DFT results

formula	symmetry	case	method	remark	lowest optical phonon at the zone centre (negative if imaginary) [cm⁻¹]
Au4CuGa	Cmmm, #65	-	MACE-MPA-0 (machine-learned potential)	-	55.33
Cu7Pb	Fm-3m, #225	-	PET-OMAD-S (machine-learned potential)	-	64.83
Ge2STe	R3m, #160	-	MACE-MPA-0 (machine-learned potential)	-	63.60
Pt3SiGe4	Pm	-	PET-OMat-S (machine-learned potential)	-	48.11
RuAgCo2Al4	I4/mmm	-	PET-OMat-S (machine-learned potential)	-	113.8
chromium ditelluride	-	2D slab	PET-OMat-S (machine-learned potential)	-	97.01
C5H10N10S2	P-1, #2	-	rVV10	-	29.85
B2GeO6Zn	R-3, #148	-	MACE-MPA-0 (machine-learned potential)	-	157.1
Ba2KO6Pt	P4/mmm, #123	-	SevenNet-0 (machine-learned potential)	-	-93.08
CInNbTa	P-3m1, #164	-	GGA-PBEsol	-	61.61
C10H4Br4N2	Cc, #9	pressure: 2 GPa	PET-MAD-S 1.6+D3(BJ) (machine-learned potential)	-	43.19
KNb2O6Y	I-42m, #121	-	SevenNet-l3i5 (machine-learned potential)	-	-144.2
GeIr2Ru	Fm-3m, #225	-	r²SCAN	doubtful	89.40
C6H4Br2O2Se	Pc, #7	pressure: 0.5 GPa	r²SCAN+D3(BJ)	-	24.48
Ba2YNbO6	Fm-3m	+1.6% biaxial strain in the (001) plane	GGA-PBEsol	-	-100.6
CInNbV	P-3m1, #164	-	GGA-PBEsol	-	68.17
Al7Co2Ni3Pt2	P4/mmm, #123	-	GGA-PBEsol	-	47.26
ZnNiN	P4/mmm	-	GGA-PBEsol	-	62.87
CoFe3Pd2	C2/m, #12	-	GGA-PBEsol	-	116.1
Pb2SSn2Te3	P4mm, #99	-	PET-OMat-S (machine-learned potential)	-	-108.5
Hg7S2Te5	R3m, #160	-	MACE-MPA-0 (machine-learned potential)	-	13.94
AuCu2Sn	P4/mmm, #123	-	GGA-PBEsol	-	68.98
CrNi2O8Zn5	P4/mmm, #123	-	SevenNet-0 (machine-learned potential)	-	86.90
C2In2TaTi3	P3m1, #156	-	GGA-PBEsol	-	66.74